{"compound": "Y₆SbTe₃S₂", "space_group": "C2/m", "system": "neutral vacancy on the Te sublattice (site 1 of 2), supercell of 36 atoms", "method": "DFT (r2SCAN)", "mean radial displacement of the defect's first coordination shell (positive outward) [Å]": -0.026, "maximum host-atom displacement Δr_max [Å]": 0.048}
{"compound": "AuPd₉Ta₂", "space_group": "P4/mmm", "system": "neutral vacancy on the Pd sublattice (site 1 of 4), supercell of 24 atoms", "method": "DFT (r2SCAN)", "mean radial displacement of the defect's first coordination shell (positive outward) [Å]": -0.010, "maximum host-atom displacement Δr_max [Å]": 0.024}
{"compound": "Zn₂MnO₃", "space_group": "Cc", "system": "neutral vacancy on the Zn sublattice (site 2 of 2), supercell of 36 atoms", "method": "DFT (r2SCAN)", "mean radial displacement of the defect's first coordination shell (positive outward) [Å]": 0.327, "maximum host-atom displacement Δr_max [Å]": 0.428}
{"compound": "CuThKS₃", "space_group": "Cmcm", "system": "neutral vacancy on the Cu sublattice, supercell of 36 atoms", "method": "DFT (r2SCAN)", "mean radial displacement of the defect's first coordination shell (positive outward) [Å]": 0.192, "maximum host-atom displacement Δr_max [Å]": 0.223}
{"compound": "RhRuTe₄", "space_group": "P2₁/c", "system": "neutral Rh-on-Ru antisite defect, supercell of 24 atoms", "method": "DFT (r2SCAN)", "mean radial displacement of the defect's first coordination shell (positive outward) [Å]": 0.018, "maximum host-atom displacement Δr_max [Å]": 0.032}
{"compound": "La3Ag5Zn6", "space_group": "C2/m", "system": "neutral Zn vacancy (6-fold site), 28-atom cell", "method": "DFT (r2SCAN)", "mean radial displacement of the defect's first coordination shell (positive outward) [Å]": 0.036, "maximum host-atom displacement Δr_max [Å]": 0.343}
{"compound": "MgCd5Se2Te4", "space_group": "P3m1", "system": "neutral Se vacancy (site 2 of 2), 36-atom cell", "method": "DFT (r2SCAN)", "mean radial displacement of the defect's first coordination shell (positive outward) [Å]": -0.262, "maximum host-atom displacement Δr_max [Å]": 0.807}
{"compound": "Ag₂Au₃Sr", "space_group": "P6/mmm", "system": "neutral vacancy on the Au sublattice, supercell of 36 atoms", "method": "DFT (r2SCAN)", "mean radial displacement of the defect's first coordination shell (positive outward) [Å]": -0.056, "maximum host-atom displacement Δr_max [Å]": 0.092}
{"compound": "Hf3Zr3TaN8", "space_group": "R-3m", "system": "neutral Zr vacancy, 30-atom cell", "method": "DFT (r2SCAN)", "mean radial displacement of the defect's first coordination shell (positive outward) [Å]": 0.106, "maximum host-atom displacement Δr_max [Å]": 0.167}
{"compound": "Na4AgI5", "space_group": "R-3m", "system": "neutral I vacancy (site 1 of 3), 30-atom cell", "method": "DFT (r2SCAN)", "mean radial displacement of the defect's first coordination shell (positive outward) [Å]": -0.097, "maximum host-atom displacement Δr_max [Å]": 0.097}
{"compound": "AlRbS₂", "space_group": "C2", "system": "neutral vacancy on the Rb sublattice, supercell of 32 atoms", "method": "DFT-PBEsol", "mean radial displacement of the defect's first coordination shell (positive outward) [Å]": 0.025, "maximum host-atom displacement Δr_max [Å]": 0.434}
{"compound": "Nb2Cr", "space_group": "I4/mmm", "system": "neutral Cr vacancy, 27-atom cell", "method": "DFT (r2SCAN)", "mean radial displacement of the defect's first coordination shell (positive outward) [Å]": -0.059, "maximum host-atom displacement Δr_max [Å]": 0.060}
{"compound": "AgAu₂PdCa₄", "space_group": "R3̄m", "system": "neutral vacancy on the Pd sublattice, supercell of 32 atoms", "method": "DFT (r2SCAN)", "mean radial displacement of the defect's first coordination shell (positive outward) [Å]": 0.044, "maximum host-atom displacement Δr_max [Å]": 0.049}
{"compound": "anti-CdI2-type CTa₂", "system": "neutral vacancy on the Ta sublattice, supercell of 27 atoms", "method": "DFT (r2SCAN)", "mean radial displacement of the defect's first coordination shell (positive outward) [Å]": 0.087, "maximum host-atom displacement Δr_max [Å]": 0.087}
{"compound": "Al₂C", "space_group": "P6₃/mmc", "system": "neutral vacancy on the C sublattice, supercell of 54 atoms", "method": "DFT (r2SCAN)", "mean radial displacement of the defect's first coordination shell (positive outward) [Å]": 0.089, "maximum host-atom displacement Δr_max [Å]": 0.095}
{"compound": "Pt₁₂FeHf₃", "space_group": "P4/mmm", "system": "neutral Pt-on-Hf antisite defect (site 1 of 2), supercell of 32 atoms", "method": "DFT (r2SCAN)", "mean radial displacement of the defect's first coordination shell (positive outward) [Å]": 0.009, "maximum host-atom displacement Δr_max [Å]": 0.085}
{"compound": "Ti2Cl3I3", "space_group": "Amm2", "system": "neutral Cl-on-I antisite (site 1 of 2), 32-atom cell", "method": "rVV10", "mean radial displacement of the defect's first coordination shell (positive outward) [Å]": 0.036, "maximum host-atom displacement Δr_max [Å]": 0.088}
{"compound": "NbTa₇C₈", "space_group": "P2/m", "system": "neutral vacancy on the Ta sublattice (site 3 of 5), supercell of 32 atoms", "method": "DFT (r2SCAN)", "mean radial displacement of the defect's first coordination shell (positive outward) [Å]": 0.056, "maximum host-atom displacement Δr_max [Å]": 0.079}
{"compound": "Al₁₂Nb₃Ta", "space_group": "P2/m", "system": "neutral Nb-on-Al antisite defect (site 6 of 6), supercell of 32 atoms", "method": "DFT (r2SCAN)", "mean radial displacement of the defect's first coordination shell (positive outward) [Å]": 0.028, "maximum host-atom displacement Δr_max [Å]": 0.075}
{"compound": "Sr2MgIr4Sb3", "space_group": "P-4m2", "system": "neutral Mg-on-Sb antisite (4-fold site), 30-atom cell", "method": "DFT (r2SCAN)", "mean radial displacement of the defect's first coordination shell (positive outward) [Å]": 0.044, "maximum host-atom displacement Δr_max [Å]": 0.045}
{"compound": "In₂SbTe", "space_group": "P4/mmm", "system": "neutral vacancy on the In sublattice (next to 4 Sb and 2 Te), supercell of 32 atoms", "method": "DFT (r2SCAN)", "mean radial displacement of the defect's first coordination shell (positive outward) [Å]": 0.101, "maximum host-atom displacement Δr_max [Å]": 0.213}
{"compound": "Ag2CuAl9", "space_group": "P-3", "system": "neutral Cu-on-Ag antisite, 36-atom cell", "method": "DFT (r2SCAN)", "mean radial displacement of the defect's first coordination shell (positive outward) [Å]": -0.056, "maximum host-atom displacement Δr_max [Å]": 0.084}
{"compound": "TiSn4S2Se8", "space_group": "P3m1", "system": "neutral S vacancy (site 1 of 2), 45-atom cell", "method": "HSE06+D3", "mean radial displacement of the defect's first coordination shell (positive outward) [Å]": 0.089, "maximum host-atom displacement Δr_max [Å]": 0.604}
{"compound": "VWS₂Se₂", "space_group": "Pm", "system": "neutral vanadium-on-W antisite defect (site 2 of 2), supercell of 24 atoms", "method": "r2SCAN+D3(BJ)", "mean radial displacement of the defect's first coordination shell (positive outward) [Å]": -0.048, "maximum host-atom displacement Δr_max [Å]": 0.058}